First-principles data

With PBE, we obtain for a freestanding sheet of ordered Hf0.5Zr0.5S2 (+1.5% biaxial strain in its plane) an EA of 5.16 eV.
Calculations on Ge2S5Sc2 in P-3m1 with LDA yield an average volume per atom of 19.4 Å^3/atom.
Calculations on BP in P-6m2 (+2% biaxial strain in the (0001) plane, other dimensions held) with rev-vdW-DF2 yield an avg. NN distance rNN of 1.890 Å, a minimum first-shell coordination distance d_min of B of 1.890 Å and a largest B–ligand distance in the first coordination shell of 1.890 Å.
Calculations on Ba3HfO9Ti2 in P4mm (-1% uniaxial strain along [001]) with r2SCAN+rVV10 (remark: doubtful) yield a calculated Eg^dir of 2.316 eV.